Simulation summary

La(NH$_2$)⁻ + NH$_2$ channel of dissociative attachment to La(NH$_2$)$_2$ in the gas phase by r2SCAN-D4//ωB97X-D3(BJ) (remark: not checked against measurements) => thermodynamic energy threshold E$_{thr}$ at 0 K 3.20 eV
rocksalt-structured GaN with 8.33% of its cation sites taken by Zn and 8.33% by Ti, cell and ions relaxed to zero stress, single Ga$_{40}$Zn$_4$Ti$_4$N$_{48}$ SQS cell by r2SCAN+rVV10 => effective coordination number of gallium 6.0, mean interatomic distance from Ga to its bonded neighbors 2.105 Å, effective coordination number of titanium 5.7, mean interatomic distance from Ti to its bonded neighbors 2.075 Å, effective coordination number of zinc 6.0, mean interatomic distance from Zn to its bonded neighbors 2.183 Å
amorphous gallium-zinc oxide (2:1 Ga:Zn), metal with a share of the trapped electrons at an O vacancy holding one H (charge -1; with two electrons trapped on metals) by HSE06 on r2SCAN geometries (remark: such values missed their lab check; a learned potential made the glass; some sites include a lasting rearrangement of the glass; most sites are probably less stable than at charge +1) => average magnitude of C_Q(⁷¹Ga) over 11 such Ga sites 23.8 MHz, smallest magnitude of the ⁷¹Ga quadrupole coupling constant C_Q over 11 sites where the metal is Ga 12.2 MHz, maximum absolute ⁷¹Ga quadrupolar coupling constant C_Q among 11 sites where that atom is Ga 33.6 MHz, site-to-site variation (1σ) in the magnitude of the ⁷¹Ga nuclear quadrupole coupling constant C_Q among 11 gallium sites 6.8 MHz
SiICH₃(ads) → SiCH₃(ads) + I(ads) on Si-terminated tetragonal WSi₂(112) by rev-vdW-DF2 (remark: this method missed its lab check; the saddle is mainly another motion than the bond's breaking) => reaction barrier measured from the adsorbed reactant 0.13 eV
indium gallium zinc oxide [R3m], Sc atom occupying a Ga lattice site, ordered structure, neutral defects, concentration 1 × 10²⁰ cm⁻³, directionally averaged by r2SCAN + T-matrix and Boltzmann transport (remark: this method missed its lab check; the real, disordered material conducts heat much less well; probably a little high, from the phonon mesh) => lattice thermal conductivity reduction at 300 K 2.3 %, additional thermal resistivity at 300 K 0.94 m K/kW
electron-induced cleavage of a free FeBr(CO) molecule into neutral FeBr, the CO⁺ fragment ion and 2 outgoing electrons by r2SCAN-D4//ωB97X-D3(BJ) (remark: not checked against measurements; a ground state's spin is unsure) => thermodynamic energy threshold E$_{thr}$ at 0 K 15.99 eV
tungsten carbide [P$\bar{6}$m2], suspended 0.87 nm diameter [0001]-oriented nanowire, 16 atoms/cell, cell formula W$_8$C$_8$ by PBEsol on rescaled r2SCAN geometries => electronic density of states at the Fermi energy, N(E$_F$) 0.640 states/(eV atom)
wurtzite gallium nitride, F atom occupying a N lattice site, charge state 0, off-center F resembling a vacancy-interstitial pair, directional average by HSE06 (partly with r2SCAN force constants) + T-matrix and Boltzmann transport (remark: the same calculation in r2SCAN missed its lab check; rough, as it's largely extrapolated to long waves; rough, as an atom is too loosely held to be harmonic) => phonon thermal conductivity at 300 K and a defect density of 1 × 10²¹ cm⁻³ 23.0 W/mK
the aqueous cleavage of the Si-O bond of Si(OSiH3)2(OH)-OH (a cluster model of SiO2) by HF with H3O⁺, 3 further explicit waters, etchant at 1 mol/L, its parts already together, an alternative to the lowest path found, associative path by ωB97M-V/SMD//B3LYP-D4 (remark: this method missed its lab check) => activation free energy at 25 °C (largest rise from the reactants or any earlier minimum) 69.1 kJ/mol
CGeV$_3$ [Cmcm], r²SCAN geometry, a < c < b setting by r2SCAN + spin-orbit coupling + Boltzmann transport with a constant mean free path (remark: the same calculation in r2SCAN missed its lab check; so anisotropic that a polycrystal's value can lie far from the mean) => apparent carrier conc. n$_{Hall}$ at 295 K (from magnitude of avg. R$_H$) 2.15 ×10²² cm⁻³, Hall mobility at 295 K normalized to a 1 nm mean free path 1.89 cm²/(V s)
4H-silicon carbide, Hf atom occupying a C lattice site, substitutional site 2b, coordination number 4 with Si ligands, mean bond length at the site 1.88 Å by DD-RSH-CAM => emission FWHM at 300 K for hole capture in charge state +1 0.38 eV
low quartz (silica), pair made of interstitial O and a Sn atom occupying a Si lattice site, charge +2, spin 1, about C1 symmetry, nucleus: O with 2 Si at 1.61 to 1.62 Å, 2.59 Å from the atom with the most spin by r2SCAN on HSE06 geometries (remark: in a test radical the isotropic part was over 25% off the all-electron value) => isotropic part of the ¹⁷O hyperfine tensor -1.23 MHz, ¹⁷O axial hyperfine parameter b with A∥ = a + 2b -1.72 MHz
polar orthorhombic (Pca21) HfO2 with uncompensated vacancies on 3.12% of the O sites, stress-free, Hf32O62 cell, single domain, axis 1 the long one and 3 along the polarization as counted from fluorite by DFT (r2SCAN) (remark: not checked against measurements) => second-order elastic constant C44 96 GPa, second-order elastic constant C55 93 GPa, second-order elastic constant C66 136 GPa
surface reaction CH$_4$* → CH$_3$* + H* on the Ni-terminated δ-Ni$_2$Si(100) surface (axes b < a < c) by rev-vdW-DF2 (remark: not checked against measurements) => reaction energy for separately adsorbed reactants and products 0.26 eV
amorphous In-Ga-Zn-O (In:Ga:Zn = 4:1:1), O atom (bonded to 3 In at 2.06 to 2.09 Å) (the higher in coupling of 2 such), quenched sample no. 1, free of defects by DFT (r2SCAN) (remark: such values missed their lab check; a learned potential made the glass) => NQCC C_Q for ¹⁷O 5.48 MHz, asymmetry parameter of the nuclear quadrupole interaction 0.17
TiI₃/γ-TiAl(110) (Al-terminated) by optB88-vdW//rev-vdW-DF2 (remark: the same calculation in rev-vdW-DF2 missed its lab check on binding energies) => adsorption free energy in the harmonic approximation at 200 °C and 10 Pa -1.61 eV, adsorption free energy in the harmonic approximation at 300 °C and 10 Pa -1.33 eV, adsorption free energy in the harmonic approximation at 400 °C and 10 Pa -1.04 eV